| formula | functional | interfacial work of separation [J/m^2] | minimum interfacial distance [Å] | dipole-induced potential shift at the interface [eV] |
|---|---|---|---|---|
| hafnium oxide (100) [Pca2₁]/orthorhombic zirconia(100) | r2SCAN+rVV10 | 3.75 | 2.13 | 0.175 |
| cubic sodium bromide (100)/tetragonal InGaSb₂(001) [zincblende (100)] | r2SCAN+rVV10 | 0.243 | 3.13 | -0.574 |
| cubic silicon(100)/hexagonal silicon nitride (101̄0), lattice match 2 | r2SCAN+rVV10 | 2.69 | 1.82 | 0.0359 |
| Fd-3m Ge(110) on Cc Ga2Se3(010) | r2SCAN+rVV10 | 1.42 | 2.41 | 0.564 |